Simulation summary

According to HSE06, zinc on the aluminum site (site 3 of 4) in NbMoCoAl$_9$ [P312, no. 149] (1/27 substitution) has an average DOS within approximately ±0.4 eV of the Fermi level of 0.417 states/eV per atom.
At the HSE06 level, Hf$_4$TaC$_3$N$_2$ [Cm, no. 8] shows an average DOS within approximately ±0.4 eV of the Fermi level of 0.201 states/eV per atom.
At the PBEsol level, Ta substituting for V (site 1 of 2) in V3Ru [Cmcm] (16.7% Ta) shows an average DOS within approximately ±0.4 eV of the Fermi level of 0.682 states/eV per atom.
At the r²SCAN+rVV10+SOC level, Mg substituting for Ti (next to 12 Mn and 4 Ti) in Ti3Mn8Ga [P3m1] (1 in 9) shows an average DOS within approximately ±0.4 eV of the Fermi level of 1.000 states/eV per atom.
According to HISS, Ti2CoGa3 [P63/mmc] has an average DOS within approximately ±0.4 eV of the Fermi level of 0.227 states/eV per atom, a DOS spin polarization near E$_F$ of -0.15 % and a highest spin moment of any atom of 1.687 Bohr magnetons.
According to vdW-DF2, SrGaSb [Pnma] has an average DOS within approximately ±0.4 eV of the Fermi level of 0.160 states/eV per atom.
At the r2SCAN level, neutral interstitial argon in Zr$_2$Mo$_3$Si$_4$ [P2$_1$/c, no. 14] (36-atom supercell) shows an average DOS within approximately ±0.4 eV of the Fermi level of 0.518 states/eV per atom.
At the SOGGA level, famatinite-type Cu$_3$AsSe$_4$ shows an average DOS within approximately ±0.4 eV of the Fermi level of 0.386 states/eV per atom.
According to PBEsol, Hf substituting for Zr (next to 1 N) in Zr2Nb2CN [P4mm] (5.56% Hf) has an average DOS within approximately ±0.4 eV of the Fermi level of 0.720 states/eV per atom.
At the r²SCAN+D3(BJ) level, a neutral vacant titanium site in Ti$_3$Ga [Pm$\bar{3}$n, no. 223] (32-atom supercell) shows an average DOS within approximately ±0.4 eV of the Fermi level of 1.175 states/eV per atom.
At the PBEsol level, a neutral vacant carbon site in Hf$_4$SnC$_2$As [P$\bar{6}$m2, no. 187] (32-atom supercell) shows an average DOS within approximately ±0.4 eV of the Fermi level of 0.369 states/eV per atom.
At the PBEsol level, a neutral Sr vacancy (site 2 of 3) in Sr9CaSi6 [C2/m] (32-atom cell) shows an average DOS within approximately ±0.4 eV of the Fermi level of 0.640 states/eV per atom.
At the SOGGA11 level, In$_5$Sn$_3$ [P4/mmm, no. 123] shows an average DOS within approximately ±0.4 eV of the Fermi level of 0.476 states/eV per atom.
At the TM level, a neutral O interstitial in Ta2W3MoN6 [Cm] (36-atom cell) shows an average DOS within approximately ±0.4 eV of the Fermi level of 0.409 states/eV per atom.
At the OFR2 level, a neutral vacant hafnium site (next to 6 C) in ordered Hf$_{1.5}$Zr$_{1.5}$C$_2$N [P$\bar{3}$m1, no. 164] (36-atom supercell) shows an average DOS within approximately ±0.4 eV of the Fermi level of 0.193 states/eV per atom.
At the HISS level, Y$_5$Rh$_2$Au [Fmmm, no. 69] shows an average DOS within approximately ±0.4 eV of the Fermi level of 0.636 states/eV per atom.